r²SCAN run on Ni₃AuSb₈ (0001) [R-3, No. 148], 3.6-Å-thick slab (remark: doubtful) finished: density of electronic states g(E) within roughly 0.2 eV on either side of the Fermi level = 0.478 states/eV per atom
SCAN+rVV10 run on MgSnSi₂O₆, neutral Mg on the Si site in a sheet, 30-atom supercell (remark: doubtful) finished: ionization potential = 4.40 eV
r²SCAN run on ZnCdS₂ [Pm, No. 6] finished: hole effective mass mh* harmonically averaged over directions = 0.444 m0, ΔH_mix relative to CdS (R3m) and ZnS (R3m) = 14.44 meV per atom
HSE run on BSi₂As (1 1 0) [I-42d, No. 122], 3.6-Å-thick slab finished: ionization potential = 5.11 eV